Calculated properties

Ir migration by the interstitial mechanism in Ti5Si3 (P63/mcm) was studied in r2SCAN (remark: a structure wasn't relaxed in its final electronic state), where its magnetic moment of Ir in the lowest-energy state equals 0 μB, its defect relaxation volume in the ground state equals 17.7 Å³, its minimum Ir-Ti distance in the ground state equals 2.27 angstrom and its minimum Ir-Si distance in the ground state equals 2.90 angstrom.